First-principles data

According to PET-OMat-S (machine-learned potential), Dy4SiSe3 (I4/mmm) has a bulk modulus of 74 GPa.